Computed values

We ran r2SCAN on a substitutional W impurity at the La site (WLa) in rhombohedral LaAlO₃ (remark: this charge state isn't settled) and found that its Bader charge of the W atom (defect charge -1) is 1.52 e and its Bader charge of the W atom (defect charge -2) is 1.08 e.